Calculated properties

Compound & Space group & Case & Theory & Remark & Result \\
\hline
unsupported (011) nanosheet comprising 8 cationic layers of orthorhombic Pca21-HfO$_2$ & - & P ∥ c, 3 NH$_3$(ads) per face, 37 Å² cell & LDA on r2SCAN+rVV10 geometries & not checked against measurements; includes the effect of the field from its faces' net charge & surface excess energy per unit area relative to the parent crystal and gaseous NH$_3$ at 0 K, averaged over both sides 0.188 J/m2; energy with respect to the bulk monoclinic (P21/c) phase and isolated NH$_3$ at 0 K 103.1 meV per cation \\
O vacancy plus added NH near the interface between amorphous Al$_2$O$_3$ and the amorphous InGaZnO$_4$ beneath it & - & 0.2 Å deep in a-InGaZnO$_4$, measured from interface 1 & r²SCAN & one site in one model; shallow levels aren't counted; the passivant doesn't stay bonded at the defect; includes a wider rearrangement of the stack & lowest-formation-energy charge state with the Fermi level at the valence band edge of amorphous InGaZnO$_4$ 4 e; stable charge q with the Fermi energy at the amorphous InGaZnO$_4$ conduction-band edge 0.00 e \\
gas-phase reaction NiCl2(py) → NiCl2 + pyridine & - & py: pyridine & ωB97M-V//PBE0-D3(BJ) & this method missed its lab check & bond-breaking enthalpy at 298 K 134.8 kJ/mol; ΔG (298 K, 1 bar) 92 kJ/mol; ΔG (500 K, 1 bar) 61 kJ/mol; ΔG (700 K, 1 bar) 32 kJ/mol \\
one CH4 molecule on free-standing monolayer h-BN with a triangular nine-atom hole (six B and three N) whose 9 rim atoms each carry one H & - & - & transition-state theory on r2SCAN+rVV10 & not checked against measurements; rough, by a factor of ten or more; no tunnelling & decadic logarithm of the sheet penetration rate (s⁻¹ per opening, from free gas at 1 bar, 25 °C) 5.1; log10 of the pre-exponential term of the membrane-crossing rate in s⁻¹ per pore, from feed gas at 1 bar and 25 °C 5.5; decadic logarithm of the sheet penetration rate (s⁻¹ per opening, from free gas at 1 bar, 400 °C) 6.1; log10 of the pre-exponential term of the membrane-crossing rate in s⁻¹ per pore, from feed gas at 1 bar and 400 °C 6.3 \\
dissociative electron ionisation of an isolated C$_2$F$_3$Cl molecule giving neutral CF$_2$CCl, F⁺ and 2 outgoing electrons & - & parent molecule: chlorotrifluoroethylene & ωB97M-V//ωB97X-D3(BJ) & - & E$_{th}$ (thermochemical, 0 K) 22.54 eV \\
4H-SiC & P63mc & interstitial C next to interstitial O, 4H polytype, charge -1, spin 1/2, about Cs symmetry, nucleus: C with 1 C at 1.41 Å and 2 Si at 1.76 to 1.82 Å, part of the defect and with the most spin & DD-PBE0 on HSE06 geometries & - & carbon-13 contact hyperfine coupling 36.3 MHz; dipolar part of the ¹³C hyperfine interaction, (A∥ − A$_{iso}$)/2 52.3 MHz; Voronoi spin population of the atom 0.555 electrons \\
amorphous In-Ga-Zn oxide (In:Ga:Zn = 1:2:1) & - & O atom (bonded to 2 Ga and 1 Zn at 1.85 to 1.95 Å), defect-free, quenched sample 3 & r2SCAN with semicore states & such values missed their lab check; a learned potential made the glass & ¹⁷O C_Q 5.11 MHz \\
a single N adatom on bare tetragonal W2N(001), of the β-Mo2N type & - & - & rev-vdW-DF2 & the same calculation in r2SCAN+rVV10 missed its lab check on barriers; the adatom is metastable, as it's lower once it enters or rearranges the surface; the surface is metastable, as it has a lower form & lowest-barrier direction's hop activation energy 0.742 eV; hopping diffusion barrier along the second easiest direction 1.120 eV \\
IrAl & Pm-3m, cubic & one S atom captured by the Ir monovacancy, S adjacent to 8 Al and 1 Ir, including the cost of creating the vacancy, H$_2$S as S source with H$_2$ as by-product, elemental reservoir for the removed Ir & RPBE on rescaled r2SCAN geometries & not checked against measurements; the real crystal is probably full of vacancies, unlike this ideal one & E$_{sol}$ (no ZPE) 3.71 eV; ZPE-corrected solution energy (ZPE from r2SCAN) 3.62 eV \\
In-Ga-O in the amorphous phase (In:Ga at. ratio 2:1) & - & In atom (bonded to 6 O at 2.10 to 2.47 Å), undefected host, quenched structure no. 1 & LAK on r2SCAN geometries & such values missed their lab check, which had only other elements; a learned potential made the glass & ¹¹⁵In quadrupole coupling C_Q (eQV_zz/h) 203 MHz \\
gas-phase DI channel e⁻ + TaOCl$_2$ → 2e⁻ + TaCl$_2$⁺ + O & - & - & r2SCAN-D4//ωB97X-D3(BJ) & not checked against measurements & E$_{th}$ (thermochemical, 0 K) 15.93 eV \\
gaseous IrMeF3⁺ & - & singlet, cation of: trifluoro(methyl)iridium & PBE0-D3(BJ)//ωB97X-D3(BJ) & - & relative electronic energy of the triplet (singlet = 0) 0.12 eV \\